DFT results

Crystal, Symmetry, Functional, Result
CuAg2Au6, C2/m, DFT-r2SCAN, "electrons per atom (filled shells, Cu 3d) 9.8; band centre from the Fermi level (filled shells, Cu 3d) -2.30 eV; electrons per atom (filled shells, Ag 4d) 9.9; band centre from the Fermi level (filled shells, Ag 4d) -4.64 eV; electrons per atom (filled shells, Au 5d) 9.8; band centre from the Fermi level (filled shells, Au 5d) -4.40 eV"
Rh3PdGe4, Pm, DFT-r2SCAN, "electrons per atom (filled shells, Ge 4p) 2.6; band centre from the Fermi level (filled shells, Ge 4p) -3.73 eV"
CaLa2Te2, P4/mbm, r2SCAN+rVV10, "electrons per atom (filled shells, La 5d) 2.5; band centre from the Fermi level (filled shells, La 5d) -2.43 eV; electrons per atom (filled shells, La 4f) 0.1; band centre from the Fermi level (filled shells, La 4f) -2.17 eV; electrons per atom (filled shells, Te 5s) 1.6; band centre from the Fermi level (filled shells, Te 5s) -12.46 eV"
Sr2In12Ga, P4/nbm, DFT-r2SCAN, "electrons per atom (filled shells, In 5s) 1.2; band centre from the Fermi level (filled shells, In 5s) -5.46 eV; electrons per atom (filled shells, In 5p) 2.1; band centre from the Fermi level (filled shells, In 5p) -3.05 eV; electrons per atom (filled shells, Ga 4s) 1.1; band centre from the Fermi level (filled shells, Ga 4s) -6.43 eV"
LaIrGe, P213, DFT-r2SCAN, "electrons per atom (filled shells, Ge 4s) 1.4; band centre from the Fermi level (filled shells, Ge 4s) -9.05 eV; electrons per atom (filled shells, Ge 4p) 2.8; band centre from the Fermi level (filled shells, Ge 4p) -3.17 eV"
Ca3Ag3Sb2As, P-62m, DFT-r2SCAN, "electrons per atom (filled shells, As 4s) 1.8; band centre from the Fermi level (filled shells, As 4s) -11.13 eV; electrons per atom (filled shells, As 4p) 4.6; band centre from the Fermi level (filled shells, As 4p) -2.83 eV"
SO2F2, P41212, r2SCAN+rVV10, "electrons per atom (filled shells, S 3p) 1.3; band centre from the valence band top (filled shells, S 3p) -5.69 eV; electrons per atom (filled shells, O 2p) 4.7; band centre from the valence band top (filled shells, O 2p) -1.81 eV; electrons per atom (filled shells, F 2p) 5.4; band centre from the valence band top (filled shells, F 2p) -4.44 eV"
Cs2NaSbBr6, Fm-3m, r2SCAN+rVV10, "electrons per atom (filled shells, Cs 5p) 6.0; band centre from the valence band top (filled shells, Cs 5p) -7.34 eV; electrons per atom (filled shells, Sb 5s) 2.0; band centre from the valence band top (filled shells, Sb 5s) -7.38 eV; electrons per atom (filled shells, Sb 5p) 2.1; electrons per atom (filled shells, Br 4p) 5.6"
CaNi4Ga2, P42/mnm, DFT-r2SCAN, "electrons per atom (filled shells, Ni 3d) 8.9; band centre from the Fermi level (filled shells, Ni 3d) -1.81 eV; electrons per atom (filled shells, Ga 4s) 1.4; band centre from the Fermi level (filled shells, Ga 4s) -6.97 eV; electrons per atom (filled shells, Ga 4p) 2.6; band centre from the Fermi level (filled shells, Ga 4p) -3.06 eV"
Sc3IrGe3, Cmcm, DFT-r2SCAN, "electrons per atom (filled shells, Ge 4p) 3.1; band centre from the Fermi level (filled shells, Ge 4p) -3.52 eV"
Sr3Sn2MoO9, C2/m, r2SCAN+U, "electrons per atom (filled shells, Sn 5s) 0.6; band centre from the valence band top (filled shells, Sn 5s) -8.22 eV; electrons per atom (filled shells, Sn 5p) 0.9; band centre from the valence band top (filled shells, Sn 5p) -5.48 eV; electrons per atom (filled shells, Mo 4d) 3.8; band centre from the valence band top (filled shells, Mo 4d) -3.93 eV"
Sr3Au4, Immm, DFT-r2SCAN, "electrons per atom (filled shells, Au 5d) 9.9; band centre from the Fermi level (filled shells, Au 5d) -4.55 eV"
MgCdTi2O6, R3, DFT-r2SCAN, "electrons per atom (filled shells, Cd 4d) 9.9; band centre from the valence band top (filled shells, Cd 4d) -6.25 eV; electrons per atom (filled shells, Ti 3d) 2.0; band centre from the valence band top (filled shells, Ti 3d) -2.87 eV; electrons per atom (filled shells, O 2p) 5.1; band centre from the valence band top (filled shells, O 2p) -2.13 eV"
Mg2Au8Sn, Immm, DFT-r2SCAN, "electrons per atom (filled shells, Au 5d) 9.8; band centre from the Fermi level (filled shells, Au 5d) -4.66 eV; electrons per atom (filled shells, Sn 5s) 1.6; band centre from the Fermi level (filled shells, Sn 5s) -8.01 eV; electrons per atom (filled shells, Sn 5p) 3.1; band centre from the Fermi level (filled shells, Sn 5p) -4.18 eV"
francisite-type BiCu3O2(SeO3)2Br, -, r2SCAN+U+rVV10, "electrons per atom (filled shells, Bi 6s) 1.8; band centre from the valence band top (filled shells, Bi 6s) -8.45 eV; electrons per atom (filled shells, Bi 6p) 1.2; band centre from the valence band top (filled shells, Bi 6p) -4.58 eV; electrons per atom (filled shells, Cu 3d) 9.2; band centre from the valence band top (filled shells, Cu 3d) -3.65 eV"
TaNb2Se6, C2/m, r2SCAN+rVV10, "electrons per atom (filled shells, Ta 5d) 3.7; electrons per atom (filled shells, Nb 4d) 4.1; band centre from the Fermi level (filled shells, Nb 4d) -3.08 eV; electrons per atom (filled shells, Se 4p) 4.3; band centre from the Fermi level (filled shells, Se 4p) -3.45 eV"
Mn2CrAl, P4/mmm, DFT-r2SCAN, "electrons per atom (filled shells, Mn 3d) 5.6; band centre from the Fermi level (filled shells, Mn 3d) -3.38 eV; electrons per atom (filled shells, Cr 3d) 5.0; band centre from the Fermi level (filled shells, Cr 3d) -2.70 eV; electrons per atom (filled shells, Al 3p) 2.7; band centre from the Fermi level (filled shells, Al 3p) -3.73 eV"
La2AgAuSi2, P-6m2, DFT-r2SCAN, "electrons per atom (filled shells, La 5d) 2.0; band centre from the Fermi level (filled shells, La 5d) -2.70 eV; electrons per atom (filled shells, La 4f) 0.2; band centre from the Fermi level (filled shells, La 4f) -1.92 eV; electrons per atom (filled shells, Ag 4d) 9.7; band centre from the Fermi level (filled shells, Ag 4d) -5.59 eV"
V3SbO9, Cc, DFT-r2SCAN, "electrons per atom (filled shells, O 2p) 4.8; band centre from the valence band top (filled shells, O 2p) -2.91 eV"
Ni8RhS8, Fm-3m, DFT-r2SCAN, "electrons per atom (filled shells, Ni 3d) 8.7; band centre from the Fermi level (filled shells, Ni 3d) -2.51 eV; electrons per atom (filled shells, Rh 4d) 8.0; band centre from the Fermi level (filled shells, Rh 4d) -3.32 eV; electrons per atom (filled shells, S 3p) 4.6; band centre from the Fermi level (filled shells, S 3p) -5.34 eV"
BiGaRh2S6, P21/m, DFT-r2SCAN, "electrons per atom (filled shells, Bi 6s) 1.9; band centre from the valence band top (filled shells, Bi 6s) -10.54 eV; electrons per atom (filled shells, Bi 6p) 2.2; electrons per atom (filled shells, Ga 4s) 1.0; band centre from the valence band top (filled shells, Ga 4s) -7.66 eV; electrons per atom (filled shells, Ga 4p) 1.6"
Sc2InS4, Fd-3m, DFT-r2SCAN, "electrons per atom (filled shells, Sc 3d) 1.6; electrons per atom (filled shells, In 5s) 1.2; band centre from the Fermi level (filled shells, In 5s) -6.70 eV; electrons per atom (filled shells, In 5p) 1.4; electrons per atom (filled shells, S 3p) 4.8; band centre from the Fermi level (filled shells, S 3p) -4.48 eV"
Bi2ZnFeO6, R3, r2SCAN+U, "electrons per atom (filled shells, Bi 6s) 1.7; band centre from the valence band top (filled shells, Bi 6s) -8.61 eV; electrons per atom (filled shells, Bi 6p) 1.3; band centre from the valence band top (filled shells, Bi 6p) -4.08 eV; electrons per atom (filled shells, Zn 3d) 9.9; band centre from the valence band top (filled shells, Zn 3d) -4.98 eV"
CaNiGa, Pnma, DFT-r2SCAN, "electrons per atom (filled shells, Ni 3d) 9.0; band centre from the Fermi level (filled shells, Ni 3d) -1.64 eV; electrons per atom (filled shells, Ga 4s) 1.5; band centre from the Fermi level (filled shells, Ga 4s) -6.38 eV; electrons per atom (filled shells, Ga 4p) 2.8; band centre from the Fermi level (filled shells, Ga 4p) -2.20 eV"
Ta4Ir5, I4/mmm, DFT-r2SCAN, "electrons per atom (filled shells, Ta 5d) 3.9; band centre from the Fermi level (filled shells, Ta 5d) -3.42 eV; electrons per atom (filled shells, Ir 5d) 7.9; band centre from the Fermi level (filled shells, Ir 5d) -4.01 eV"
Ba3Ge2Bi2, Immm, r2SCAN+rVV10, "electrons per atom (filled shells, Ba 5p) 6.0; band centre from the Fermi level (filled shells, Ba 5p) -14.17 eV; electrons per atom (filled shells, Ge 4s) 1.7; band centre from the Fermi level (filled shells, Ge 4s) -7.90 eV; electrons per atom (filled shells, Ge 4p) 3.1; band centre from the Fermi level (filled shells, Ge 4p) -2.43 eV"
Co3Mn3Ti2O16, Cm, r2SCAN+U, "electrons per atom (filled shells, Co 3d) 6.9; band centre from the valence band top (filled shells, Co 3d) -3.35 eV; electrons per atom (filled shells, Mn 3d) 4.8; band centre from the valence band top (filled shells, Mn 3d) -3.71 eV; electrons per atom (filled shells, Ti 3d) 1.8; band centre from the valence band top (filled shells, Ti 3d) -3.29 eV"
Ba2ScSnSe5, Cmc21, r2SCAN+rVV10, "electrons per atom (filled shells, Se 4p) 4.9; band centre from the Fermi level (filled shells, Se 4p) -3.06 eV"
C6H4Cl2MnN2, P21/c, r2SCAN+rVV10, "electrons per atom (filled shells, H 1s) 0.7; band centre from the valence band top (filled shells, H 1s) -6.58 eV; electrons per atom (filled shells, Cl 3p) 5.6; band centre from the valence band top (filled shells, Cl 3p) -2.99 eV"
Rh2Sn5, C2/c, DFT-r2SCAN, "electrons per atom (filled shells, Rh 4d) 8.5; band centre from the Fermi level (filled shells, Rh 4d) -2.69 eV; electrons per atom (filled shells, Sn 5s) 1.5; band centre from the Fermi level (filled shells, Sn 5s) -7.26 eV; electrons per atom (filled shells, Sn 5p) 2.4; band centre from the Fermi level (filled shells, Sn 5p) -3.47 eV"
In2Ga17, R-3m, DFT-r2SCAN, "electrons per atom (filled shells, In 5s) 1.2; band centre from the Fermi level (filled shells, In 5s) -4.03 eV; electrons per atom (filled shells, In 5p) 1.4; band centre from the Fermi level (filled shells, In 5p) -4.65 eV; electrons per atom (filled shells, Ga 4s) 1.2; band centre from the Fermi level (filled shells, Ga 4s) -5.60 eV"
Au6Zn7, R-3m, DFT-r2SCAN, "electrons per atom (filled shells, Au 5d) 9.8; band centre from the Fermi level (filled shells, Au 5d) -4.72 eV; electrons per atom (filled shells, Zn 3d) 10; band centre from the Fermi level (filled shells, Zn 3d) -7.92 eV"